Ba3GaSb3 (Cmce) by r2SCAN+rVV10 → m*h,∥c 0.29 mₑ, m*h,b 0.69 mₑ, mh* along a 1.3 mₑ
GdO6RuSr2 (I4/m) by r²SCAN → average volume per atom 14 Å^3/atom
PbS6Ta3 (P6_3/mcm) by r²SCAN → second-order elastic constant C11 178 GPa, second-order elastic constant C12 49.7 GPa, second-order elastic constant C13 26.9 GPa, second-order elastic constant C33 109 GPa, second-order elastic constant C44 28.5 GPa
F2HLi3 (P3m1) by r²SCAN → me* in the ab plane 0.97 mₑ, electron mass parallel to the c-axis 0.66 mₑ
LaCeY2N4 (P2/m) by r²SCAN → average volume per atom 16 Å^3/atom
GeNi2Sc2 (Immm) by r²SCAN → Bader volume averaged over Sc sites 11.3 Å³, Bader volume averaged over Ni sites 17.3 Å³, Bader volume averaged over Ge sites 21.0 Å³
Al3Mo12Ni (Pmmm) by r²SCAN → unscreened plasma energy of the conduction electrons 2.82 eV, smallest principal value of unscreened ħω_p 1.89 eV, energy of the lowest-lying plasmon 22.42 eV, solar-weighted absorptance of an optically thick sample 36 %, light transmittance τv of a 10 nm layer 13 %, hyperbolic spectral bandwidth Δ(ħω) 0.00 eV
GaNiRuSc (F-43m) by r²SCAN → number of electrons in occupied 3d states per Sc atom 1.9, scandium 3d band centre (filled states only, Fermi level at zero) -2.60 eV, number of electrons in occupied 3d states per Ni atom 8.8, nickel 3d band centre (filled states only, Fermi level at zero) -2.30 eV, number of electrons in occupied 4d states per Ru atom 7.6, ruthenium 4d band centre (filled states only, Fermi level at zero) -2.25 eV
Co2InY2 (Immm) by r²SCAN → absorptive part of the interband relative permittivity at 3 eV 11, absorptive part of the interband relative permittivity at 5 eV 6.7
C24H16Cu2FeI4N8 (P-1) by r2SCAN+rVV10 → number of electrons in occupied 2p states per N atom 3.5, normalized first moment of the occupied N 2p projected density of states about the VBM -5.30 eV, number of electrons in occupied 1s states per H atom 0.6, normalized first moment of the occupied H 1s projected density of states about the VBM -7.08 eV, number of electrons in occupied 5p states per I atom 4.9, normalized first moment of the occupied I 5p projected density of states about the VBM -3.00 eV
Ba3CuRh (P2_1/m) by r²SCAN → bulk modulus K 17 GPa
La2NiPd3Sb4 (P-4m2) by HSE → calculated Eg 0.0 eV
Au2Ga4Pd (C2/m) by r²SCAN → second-order elastic constant C44 24.0 GPa, second-order elastic constant C55 48.5 GPa, second-order elastic constant C66 43.7 GPa, second-order elastic constant C15 -12.2 GPa, second-order elastic constant C25 -9.4 GPa, second-order elastic constant C35 1.7 GPa
BaNiZn4 (Immm) by r²SCAN → nearest-neighbour Ni–Ni distance 2.30 Å, nearest-neighbour Zn–Zn distance 2.37 Å, shortest Ni–Zn distance 2.38 Å, shortest Ba–Zn distance 3.50 Å
F6InK3 (Pn-3) by r²SCAN → electron band mass 0.62 mₑ
K3NpS6Y2 (C2/m) by r2SCAN+rVV10 → electron effective mass at 3° from the a axis 0.55 mₑ, electron effective mass along [010] 0.56 mₑ, conduction-band effective mass at 3° from the normal to the (001) plane 0.74 mₑ